compound; symmetry; case; functional; remark; result
Cd3HgSe4; Pm; neutral Cd_{i}, -1.2% biaxial strain in the (100) plane (hexagonal {0001}), 32-atom supercell, referenced to the pure elements; PET-MAD-S 1.6 (machine-learned potential); doubtful: a label or description may not fit the structure that was computed; defect formation energy 0.68 eV
HfTiB4; I-4m2; (100) surface, thickness t = 9.5 Å; SCAN; -; WF 4.65 eV
Pd5SnGe; P4/mmm; -; r²SCAN+SOC; -; density of electronic states g(E) within roughly 0.4 eV on either side of the Fermi level 0.208 states/eV per atom
BiAs2S4; P1; Ge substituting for As (site 4 of 4), 1 in 8; DFT (PBEsol); -; substitution energy E_sub 0.29 eV
Ni3In; Pm-3m; Mn substituting for Ni, 16.7% Mn; r2SCAN meta-GGA; -; "density of electronic states g(E) within roughly 0.4 eV on either side of the Fermi level 0.557 states/eV per atom; spin polarization around the Fermi energy -35.29 %; total spin moment ms of the cell 5.551 Bohr magnetons; largest on-site spin moment 3.918 Bohr magnetons"
TaNb5AsP5; P1; Se_{As}, 1-in-4 replacement; HSE06 hybrid DFT; -; calculated HOMO-LUMO energy gap ΔEHL 0.000 eV
MgZn3Pt6Si2; R3m; -; PET-OMAD-S (machine-learned potential); -; V/N 15.4 Å^3/atom
FeIr3Zn2; Cmmm; (010) surface, thickness t = 12.7 Å; r2SCAN meta-GGA; -; surface energy γ 2.38 J/m²
CdAt2; R-3m; sheet, 3 layers; HSE06+D3; -; calculated band gap Eg 2.42 eV
Ga3Al2P3Sb2; Cm; Ge substituting for P (site 2 of 2), 1 in 9; r2SCAN meta-GGA; doubtful; substitution energy E_sub 1.55 eV
Mg8PSe7; Immm; dopants on nearby sites; revPBE0; -; "calculated largest Eg near the Fermi energy 3.182 eV; calculated HOMO-LUMO energy gap ΔEHL 3.182 eV"
AgInSe2; R-3m; Ca_{In}, 14.3% Ca doping; DFT (PBEsol); -; density of electronic states g(E) within roughly 0.4 eV on either side of the Fermi level 0.391 states/eV per atom